Calculated properties

thallium silver gold telluride TlAg2AuTe2 (C2/m, #12) by r2SCAN+rVV10 -> calculated E_gap 0.21 eV
lanthanum nickel germanide LaNiGe3 (I4mm, #107) by DFT-r2SCAN -> crystallographic density D_x 7.34 g cm⁻³, energy relative to competing phases 12 meV atom⁻¹, cohesion energy 4.68 eV/atom, DOS(E_F) 0.22 per eV per atom
nickel aluminum silicide Ni2AlSi3 (Pn-3m, #224) by DFT-r2SCAN -> net magnetization 0.00 μB per atom
La2BiO4Cl (P4/mmm, #123) by DFT-r2SCAN -> net magnetization 0.00 μB per atom
LaMgI5 (Cmcm), Te on I's site by the study of a defect (r2SCAN+rVV10, against HSE06's band edges) -> mid-gap defect formation energy in the most favourable chemical-potential limit 0.93 eV
Au2CuAl (Fm-3m), (110) surface by DFT-r2SCAN -> surface energy σ 1.05 J/m2
Si: the Si(001) surface with 1 Ge and 2 Si added, structure c05d9b by PBEsol -> total energy change from the initial state -0.44 eV
AgBaN (I4/mmm), (001) surface by r2SCAN+rVV10 -> surface energy σ 0.65 J/m2
cation-first MgZnCd2Se4/GaInAs2 interface with GaInAs2 under +1.1% strain by DFT-PBEsol -> strain magnitude in the barrier 0.0777 %
KZnSb (P63/mmc) by r2SCAN+rVV10 -> net magnetization 0.00 μB per atom
YNi4Cu (P63/mmc) by DFT-r2SCAN -> maximum local magnetic moment 0.32 Bohr magnetons, volume magnetization μ_0M 0.15 T, magnitude of the spin polarization at the Fermi level 44 %, energy change from FM to the most stable non-FM ordering 8 meV per magnetic atom
Ho2O2Se (P-3m1, #164) by DFT-r2SCAN -> crystallographic density D_x 8.64 g cm⁻³, energy relative to competing phases -89 meV atom⁻¹
(HF)(HCl)4 by counterpoise-corrected MP2/CBS with CCSD(T) correction for pairs and strains -> binding energy per molecule 12.4 kJ/mol
lanthanum nickel silicide LaNi2Si2 (I4/mmm, #139) by r2SCAN+rVV10 -> crystallographic density D_x 6.43 g cm⁻³, energy relative to competing phases -12 meV atom⁻¹, cohesion energy 5.52 eV/atom, DOS(E_F) 0.71 per eV per atom
potassium yttrium nickel germanide KYNi4Ge4 (P4/mmm, #123) by DFT-r2SCAN -> formation energy from the elements -0.42 eV/atom
rocksalt scandium bismuthide, (100) surface by r2SCAN+rVV10 -> surface energy σ 0.68 J/m2